compound  space group  method  result
CaGa2Ge2O8  #14  r2SCAN  total magnetic moment per atom 0.00 μ_B/atom
MgBe4S5  Cmc21  HSE06  theoretical electronic band gap 4.94 eV